{"formula": "AlGa₂In₃N₆", "sg": "P3m1, No. 156", "xc": "r²SCAN", "elastic constant C13 [GPa]": 98.55, "elastic constant C33 [GPa]": 326.8, "elastic constant C44 [GPa]": 60.33, "isotropic Poisson ratio (VRH)": 0.301, "hardness (Vickers, empirical estimate) [GPa]": 11.28, "vL (polycrystal) [km/s]": 6.511}
{"formula": "Co₃Ti₃Ge₂Si", "sg": "P6̄, No. 174", "case": "-1% biaxial strain in the (0001) plane", "xc": "GGA-PBEsol", "density of states within about 0.2 eV of the Fermi energy [states/eV per atom]": 0.726, "elastic strain energy [meV per atom]": 2.336, "mean in-plane stress (negative in compression) [GPa]": -2.950}
{"formula": "SnSi₃CGe₃", "sg": "Pm, No. 6", "case": "+3% biaxial strain in the (001) plane", "xc": "r²SCAN", "volume [Å³/atom]": 21}
{"formula": "SrSnCSe", "sg": "R3m", "case": "at 2 GPa", "xc": "optB88-vdW", "mean carrier speed at the Fermi energy [10⁵ m/s]": 2.061}
{"formula": "TiPbO₄", "sg": "Cmmm, No. 65", "case": "+1.2% biaxial strain in the (001) plane", "xc": "LDA", "electron band mass [m_0]": 0.28}
{"formula": "ordered Mg₀.₅Cd₀.₅Cl₂", "case": "free-standing 2D crystal", "xc": "HSE06@PBE", "theoretical VBM–CBM gap [eV]": 5.7}
{"formula": "Pt4GeHf", "sg": "P-6m2", "xc": "PET-MAD-S 1.6 (machine-learned potential)", "elastic constant C44 [GPa]": 18.42, "isotropic Poisson ratio (VRH)": 0.422, "vL (polycrystal) [km/s]": 3.535, "transverse sound velocity vt of the polycrystalline aggregate [km/s]": 1.302, "θD^el [K]": 173.6}
{"formula": "3R-MoS2", "sg": "R3m", "xc": "LDA", "lowest zone-center optical phonon frequency (negative if imaginary) [cm^-1]": 294.8}